Within DFT-r2SCAN, Ru2AgCu4 (space group R3m) (+2.25% biaxial strain in the (0001) plane) is found to have a DOS near EF (about ±0.2 eV) of 0.835 states/eV per atom, a total energy per atom referenced to zero strain of 14.84 meV per atom and an average in-plane normal stress (+ tensile, − compressive) of 7.705 GPa. Sb2Ga2Se3Te3 (space group P2/m) was studied in DFT (LDA), where its DOS near EF (about ±0.2 eV) equals 0.350 states/eV per atom. Within r2SCAN+rVV10, Y2ReRu2 (space group Immm) is found to have a DOS near EF (about ±0.2 eV) of 0.578 states/eV per atom. SrAu2P2 (space group I4/mmm) was studied in DFT-HSE06, where its DOS near EF (about ±0.2 eV) equals 0.179 states/eV per atom. Within DFT-PBEsol, Mn3Fe3Co2Ni2 (space group P4mm) ((001)-plane biaxial strain: -0.75%) (remark: doubtful) is found to have a DOS near EF (about ±0.2 eV) of 1.350 states/eV per atom, a spin polarisation of the electronic states near the Fermi level of 19.37 %, a maximum local spin moment of 2.225 μB, a total energy per atom referenced to zero strain of 0.715 meV per atom and an average in-plane normal stress (+ tensile, − compressive) of -2.009 GPa. TaV2 Laves phase (space group Fd-3m) was studied in WC, where its DOS near EF (about ±0.2 eV) equals 1.500 states/eV per atom. Within BEEF-vdW, EuNiSi3 (space group I4mm) is found to have a DOS near EF (about ±0.2 eV) of 0.439 states/eV per atom, a spin polarisation of the electronic states near the Fermi level of 35.52 % and a maximum local spin moment of 6.468 μB. Within DFT-PBEsol, delta-Pd2Al3 (space group P-3m1) is found to have a DOS near EF (about ±0.2 eV) of 0.231 states/eV per atom, a Hill shear modulus of 68.01 GPa, a VRH Young's modulus of 175.7 GPa, a stiffness matrix element C11 of 223.7 GPa, a stiffness matrix element C12 of 96.93 GPa and a stiffness matrix element C13 of 88.16 GPa.